Simulation summary

V5Mo [#164], neutral vanadium antisite on the Mo site, 36-atom simulation cell, V-rich chemical potentials by LDA (remark: doubtful: it includes the strain energy of another functional's geometry) -> formation energy 0.23 eV
HgZn5S4Se2 [#1], S_Se^0 (next to 4 Zn), 24-atom simulation cell, with respect to the elemental phases by r²SCAN -> formation energy -0.19 eV
Y3ZrRh4 [#123], v_Y^0 (14-fold site), 32-atom simulation cell, with respect to the elemental phases by r²SCAN+SOC (remark: doubtful: it includes the strain energy of another functional's geometry) -> formation energy 3.17 eV
Mg3RhCu2 [#164], O_i^0, 36-atom simulation cell, with respect to the elemental phases by SOGGA (remark: doubtful: it includes the strain energy of another functional's geometry) -> formation energy -3.03 eV
SrPd4In [#216], Pd_In^0, 24-atom simulation cell, with respect to the elemental phases by BEEF-vdW -> formation energy 1.09 eV
RuCu8Al3 [#156], v_Cu^0 (site 6 of 8), 36-atom simulation cell, with respect to the elemental phases by PET-MAD-S 1.6 (machine-learned potential) -> formation energy 0.55 eV
NaSr3Be3B3O9F4 [#160], v_B^0, 46-atom simulation cell, with respect to the elemental phases by r²SCAN+D4 (remark: doubtful: it includes the strain energy of another functional's geometry) -> formation energy 11.09 eV
Ag2Cu3NiSn2 [#25], Ni_Ag^0, 32-atom simulation cell, with respect to the elemental phases by vdW-DF2 (remark: doubtful: it includes the strain energy of another functional's geometry) -> formation energy -1.11 eV
ordered In0.5Ga0.5S0.125Se0.875 [#1], v_Ga^0 (site 4 of 4), 32-atom simulation cell, with respect to the elemental phases by vdW-DF3-opt2 (remark: doubtful: it includes the strain energy of another functional's geometry) -> formation energy 2.30 eV
Ba2Mg3Ag [#166], v_Ag^0, 24-atom simulation cell, with respect to the elemental phases by r²SCAN -> formation energy 0.79 eV
MnVP2O8F2 [P-1], neutral P vacancy, 28-atom cell, from the pure elements by r²SCAN+rVV10 (remark: doubtful) -> formation energy 11.90 eV
NbCo4Ag [#216], H_i^0, 24-atom simulation cell, with respect to the elemental phases by r²SCAN -> formation energy 0.45 eV